Simulation summary

Task: estimate the rev-vdW-DF2 result for AlH2(dmap) adsorbed on Cu(111) (dmap: 1-dimethylamino-2-propoxide) (remark: this method missed its lab check on binding energies; some starts fell apart, so it may be short-lived).
Answer: harmonic free energy of adsorption at 10 Pa (200 °C) -0.29 eV, harmonic free energy of adsorption at 10 Pa (300 °C) -0.01 eV and harmonic free energy of adsorption at 10 Pa (400 °C) 0.26 eV